Simulation summary

Q: What does r²SCAN give for Ge3MoN3 in C2/c, monoclinic?
A: The crystal density is 6.25 g cm⁻³, the ΔE vs. competing phases is 76 meV atom⁻¹, the cohesive energy (E_coh) is 4.70 eV per atom and the density of states at the Fermi energy is 0.10 per eV per atom.

Task: estimate the r²SCAN+rVV10 result for Mn3S4 in P-1, triclinic.
Answer: crystal density 3.88 g cm⁻³, cohesive energy (E_coh) 4.21 eV per atom and density of states at the Fermi energy 0.058 per eV per atom

Q: What does r²SCAN give for MnScO3 in Cc?
A: The crystal density is 4.52 g cm⁻³, the ΔE vs. competing phases is 76 meV atom⁻¹ and the cohesive energy (E_coh) is 6.07 eV per atom.
In the lab, MnScO3 (P63cm) shows a density of 4350 kg/m³.

Q: What does r²SCAN+rVV10 give for Y3LaO6 in P1, triclinic (NM calculation)?
A: The crystal density is 5.25 g cm⁻³ and the cohesive energy (E_coh) is 7.17 eV per atom.

Q: What does GGA-PBEsol give for PdSnGe in Pmn21?
A: The crystal density is 8.36 g cm⁻³ and the density of states at the Fermi energy is 0.39 per eV per atom.

Q: What does r²SCAN give for Hf2GeO2 in P63/mmc, hexagonal?
A: The crystal density is 10.53 g cm⁻³, the ΔE vs. competing phases is 223 meV atom⁻¹, the cohesive energy (E_coh) is 6.79 eV per atom and the density of states at the Fermi energy is 0.19 per eV per atom.

Q: What does r²SCAN+U+rVV10 give for BiYO4 in P2/c, monoclinic (NM calculation)?
A: The crystal density is 7.71 g cm⁻³.

Q: What does r²SCAN give for Ga2ZnFe6 in Fmmm, orthorhombic?
A: The crystal density is 8.06 g cm⁻³, the ΔE vs. competing phases is 56 meV atom⁻¹, the cohesive energy (E_coh) is 3.96 eV per atom and the density of states at the Fermi energy is 0.55 per eV per atom.

Task: estimate the r²SCAN+rVV10 result for In2SbAs in P3m1.
Answer: crystal density 5.65 g cm⁻³, ΔE vs. competing phases 36 meV atom⁻¹, cohesive energy (E_coh) 3.03 eV per atom and density of states at the Fermi energy 0.02 per eV per atom

Task: estimate the r²SCAN+U result for VAl2O4 in P4122, tetragonal.
Answer: crystal density 4.19 g cm⁻³

Task: estimate the r²SCAN result for LaCu3O6 in P42/nmc.
Answer: crystal density 6.65 g cm⁻³, ΔE vs. competing phases 111 meV atom⁻¹, cohesive energy (E_coh) 4.61 eV per atom and density of states at the Fermi energy 0.17 per eV per atom

Task: estimate the r²SCAN+rVV10 result for ZrSnS4 in P3m1.
Answer: crystal density 4.05 g cm⁻³, ΔE vs. competing phases 2 meV atom⁻¹ and cohesive energy (E_coh) 4.78 eV per atom

Q: What does r²SCAN give for Rh2Si3Bi in P2/m?
A: The crystal density is 7.68 g cm⁻³, the ΔE vs. competing phases is 86 meV atom⁻¹, the cohesive energy (E_coh) is 5.02 eV per atom and the density of states at the Fermi energy is 0.20 per eV per atom.

Task: estimate the r²SCAN result for MnW4Si2 in P21/m, monoclinic.
Answer: crystal density 13.87 g cm⁻³, ΔE vs. competing phases 61 meV atom⁻¹, cohesive energy (E_coh) 6.47 eV per atom and density of states at the Fermi energy 0.37 per eV per atom

Q: What does r²SCAN give for Ni3Cr3V in P21/m, monoclinic?
A: The crystal density is 7.75 g cm⁻³, the ΔE vs. competing phases is 54 meV atom⁻¹, the cohesive energy (E_coh) is 4.23 eV per atom and the density of states at the Fermi energy is 0.55 per eV per atom.

Task: estimate the GGA-PBEsol result for Mn4TiZr in F-43m, cubic.
Answer: crystal density 7.60 g cm⁻³, ΔE vs. competing phases 23 meV atom⁻¹ and density of states at the Fermi energy 1.03 per eV per atom

Task: estimate the r²SCAN+rVV10 result for MgCaTe2 in R-3m, rhombohedral.
Answer: crystal density 4.59 g cm⁻³, ΔE vs. competing phases 34 meV atom⁻¹ and cohesive energy (E_coh) 3.70 eV per atom

Q: What does r²SCAN give for Ti2MgO4 in R3m, rhombohedral?
A: The crystal density is 4.01 g cm⁻³, the ΔE vs. competing phases is 20 meV atom⁻¹, the cohesive energy (E_coh) is 6.30 eV per atom and the density of states at the Fermi energy is 0.33 per eV per atom.
In experiments on Ti2MgO4 (spinel, Fd-3m), the density is 4.05 g/cm³ (pycnometry).

Q: What does r²SCAN+rVV10 give for SnCu4O4 in Immm, orthorhombic?
A: The crystal density is 6.24 g cm⁻³, the ΔE vs. competing phases is 123 meV atom⁻¹ and the cohesive energy (E_coh) is 4.37 eV per atom.

Task: estimate the r²SCAN result for Fe2ZrGe2 in I4/mmm, tetragonal.
Answer: crystal density 7.51 g cm⁻³, ΔE vs. competing phases 50 meV atom⁻¹, cohesive energy (E_coh) 4.91 eV per atom and density of states at the Fermi energy 0.28 per eV per atom

Q: What does r²SCAN give for SnCo3Fe2 in C2/m, monoclinic?
A: The crystal density is 8.81 g cm⁻³, the ΔE vs. competing phases is 212 meV atom⁻¹, the cohesive energy (E_coh) is 4.40 eV per atom and the density of states at the Fermi energy is 0.59 per eV per atom.

Task: estimate the r²SCAN+rVV10 result for Ca5Si6O17·6H2O in Cm, monoclinic.
Answer: crystal density 2.68 g cm⁻³, ΔE vs. competing phases 33 meV atom⁻¹ and cohesive energy (E_coh) 5.30 eV per atom
Experimentally, Ca5Si6O16(OH)2(H2O)5 (clinotobermorite) has a density of 2.69 g/cm³ (single crystal, calculated from X-ray cell).

Task: estimate the r²SCAN result for NiSi9 in P-3m1, trigonal.
Answer: crystal density 2.86 g cm⁻³, ΔE vs. competing phases 8 meV atom⁻¹, cohesive energy (E_coh) 4.76 eV per atom and density of states at the Fermi energy 0.08 per eV per atom

Task: estimate the r²SCAN result for In4Au2HgTe8 in P-42m, tetragonal.
Answer: crystal density 6.50 g cm⁻³, ΔE vs. competing phases 2 meV atom⁻¹ and cohesive energy (E_coh) 2.71 eV per atom